Calculated properties

DFT-r2SCAN predicts that half-Heusler LiAlSn [F-43m, No. 216] has a density of 3.863 g/cm³, a mean distance to the nearest neighbour of 2.772 Å, a lattice constant a of 6.402 Å and a mean distance from the Sn site to its 8 nearest neighbours of 2.772 Å.
DFT-HSE06 gives polonium(IV) oxide [Fm-3m, No. 225] (ε_biax = +1% in the (001) plane) a density of 9.883 g/cm³, a mean distance to the nearest neighbour of 2.360 Å, a shortest distance from Po to its first shell of neighbours of 2.360 Å, a longest distance from Po to its first shell of neighbours of 2.360 Å and a strain normal to the (001) plane of -0.541 %. When unstrained PoO2 (cubic, Fm-3m) is measured, the density is 8.9 g/cm³ (298 K).
r²SCAN+D3(BJ) predicts that S5 Se1 Sn1 Ti2 [P3m1, No. 156] has a density of 3.994 g/cm³, a mean distance to the nearest neighbour of 2.481 Å, a lattice constant a of 3.520 Å, a lattice constant c of 17.58 Å and a mean distance from the Ti site to its 6 nearest neighbours of 2.469 Å.
DFT-r2SCAN predicts that cadmium dichloride [I-42d, No. 122] has a density of 3.427 g/cm³, a mean distance to the nearest neighbour of 2.491 Å, a lattice constant a of 5.484 Å, a lattice constant c of 11.81 Å and a mean distance from the Cd site to its 4 nearest neighbours of 2.491 Å. Experimentally, CdCl2 (C19, R-3m) has a density of 4.047 g/cm³.
DFT-r2SCAN predicts that Nb3Mo3AgAl [R3] has a density of 8.819 g/cm³, a mean distance to the nearest neighbour of 2.566 Å, a lattice constant a of 7.216 Å, a lattice constant c of 8.786 Å and a mean distance from the Ag site to its 12 nearest neighbours of 2.862 Å.
DFT-r2SCAN gives Ga1 Sc4 Zn3 [R-3m, No. 166] a density of 5.003 g/cm³, a mean distance to the nearest neighbour of 2.859 Å, a lattice constant a of 4.710 Å, a lattice constant c of 23.09 Å and a mean distance from the Ga site to its 14 nearest neighbours of 3.090 Å.
DFT-r2SCAN predicts that Li2 Si1 Te3 [Cc, No. 9] has a density of 3.943 g/cm³, a mean distance to the nearest neighbour of 2.574 Å, a lattice constant a of 7.444 Å, a lattice constant b of 13.63 Å, a lattice constant c of 7.248 Å and a β of the conventional cell of 103.4 °.
DFT-r2SCAN predicts that Al2 Ga1 N5 Sc2 [R3m, No. 160] has a density of 4.840 g/cm³, a mean distance to the nearest neighbour of 2.119 Å, a lattice constant a of 3.023 Å, a lattice constant c of 36.90 Å and a mean distance from the Ga site to its 6 nearest neighbours of 2.125 Å.
DFT-HSE06 predicts that O8 Sn2 Ti1 V1 [Immm, No. 71] has a density of 5.847 g/cm³, a mean distance to the nearest neighbour of 1.952 Å, a lattice constant a of 6.150 Å, a lattice constant b of 6.527 Å, a lattice constant c of 6.569 Å and a mean distance from V to its 6 nearest neighbours of 1.944 Å.
DFT-r2SCAN gives Al4 Nb1 Rh1 Ti2 [Pmmm, No. 47] a density of 5.355 g/cm³, a mean distance to the nearest neighbour of 2.727 Å, a lattice constant a of 3.853 Å, a lattice constant b of 4.023 Å, a lattice constant c of 7.991 Å and a mean distance from the Rh site to its 12 nearest neighbours of 2.754 Å.
DFT-r2SCAN predicts that Be1 Cu1 Sb1 [R-3m, No. 166] has a density of 6.199 g/cm³, a mean distance to the nearest neighbour of 2.389 Å, a lattice constant a of 3.956 Å, a lattice constant c of 23.04 Å and a mean distance from the Sb site to its 8 nearest neighbours of 2.855 Å.
DFT-r2SCAN gives nickel digermanide [I4/mcm, No. 140] a density of 7.884 g/cm³, a mean distance to the nearest neighbour of 2.527 Å, a lattice constant a of 5.798 Å, a lattice constant c of 5.112 Å and a mean distance from the Ge site to its 15 nearest neighbours of 2.906 Å.
DFT-r2SCAN gives Ti6PdSn [Pm-3] a density of 6.298 g/cm³, a mean distance to the nearest neighbour of 2.574 Å, a lattice constant a of 5.131 Å and a mean distance from the Sn site to its 12 nearest neighbours of 2.889 Å.
DFT-r2SCAN gives Cu1 La1 Sr2 [P4mm, No. 99] a density of 4.183 g/cm³, a mean distance to the nearest neighbour of 3.333 Å, a lattice constant a of 3.810 Å, a lattice constant c of 10.33 Å and a mean distance from the Sr site to its first shell of neighbours of 4.003 Å.
DFT-r2SCAN gives Ag1 Lu1 S1 Se1 [R-3m, No. 166] a density of 7.277 g/cm³, a mean distance to the nearest neighbour of 2.680 Å, a lattice constant a of 4.320 Å, a lattice constant c of 33.36 Å and a mean distance from the Lu site to its 7 nearest neighbours of 2.835 Å.
DFT-r2SCAN predicts that In1 Pd1 Rh1 Zn1 [F-43m, No. 216] has a density of 10.57 g/cm³, a mean distance to the nearest neighbour of 2.709 Å, a lattice constant a of 6.255 Å and a mean distance from the In site to its 8 nearest neighbours of 2.709 Å.
DFT-PBEsol predicts that C4 V3 Zr1 [Pmmm, No. 47] has a density of 6.218 g/cm³, a mean distance to the nearest neighbour of 2.079 Å, a lattice constant a of 3.006 Å, a lattice constant b of 4.272 Å, a lattice constant c of 6.075 Å and a mean distance from the V site to its 6 nearest neighbours of 2.118 Å.
DFT-PBEsol gives O2 Rb1 Y1 [R-3m, No. 166] a density of 5.121 g/cm³, a mean distance to the nearest neighbour of 2.447 Å, a lattice constant a of 3.462 Å, a lattice constant c of 19.34 Å and a mean distance from the Y site to its 6 nearest neighbours of 2.300 Å. In the lab, it shows a = 3.48, c = 19.5 Å (α-NaFeO2 type).
DFT-r2SCAN gives Ga4 Mn1 Re3 Si4 [I4mm, No. 107] a density of 10.46 g/cm³, a mean distance to the nearest neighbour of 2.528 Å, a lattice constant a of 4.469 Å, a lattice constant c of 15.98 Å, a mean distance from Re to its 14 nearest neighbours of 2.773 Å and a mean distance from Mn to its 14 nearest neighbours of 2.757 Å.
DFT-r2SCAN predicts that S1 Sr2 Te1 [P4/nmm, No. 129] has a density of 3.788 g/cm³, a mean distance to the nearest neighbour of 2.939 Å, a lattice constant a of 5.287 Å, a lattice constant c of 10.51 Å and a mean distance from the S site to its 5 nearest neighbours of 2.833 Å.
DFT-r2SCAN predicts that CaLaPdZn [Amm2] has a density of 5.658 g/cm³, a mean distance to the nearest neighbour of 2.900 Å, a lattice constant a of 4.292 Å, a lattice constant b of 4.111 Å, a lattice constant c of 11.67 Å and a mean distance from the Zn site to its 9 nearest neighbours of 3.062 Å.
DFT-HSE06 predicts that Cs1 Na2 P1 [R-3m, No. 166] has a density of 2.672 g/cm³, a mean distance to the nearest neighbour of 3.072 Å, a lattice constant a of 4.941 Å, a lattice constant c of 18.51 Å and a mean distance from the P site to its 6 nearest neighbours of 2.898 Å.
DFT-r2SCAN predicts that W5Fe [P4/mmm] has a density of 17.69 g/cm³, a mean distance to the nearest neighbour of 2.694 Å, a lattice constant a of 3.153 Å, a lattice constant c of 9.204 Å and a mean distance from the W site to its first shell of neighbours of 2.868 Å.
DFT-r2SCAN gives TaVB4 [P6/mmm] a density of 8.986 g/cm³, a mean distance to the nearest neighbour of 1.962 Å, a lattice constant a of 3.049 Å, a lattice constant c of 6.314 Å and a mean distance from the Ta site to its 12 nearest neighbours of 2.421 Å.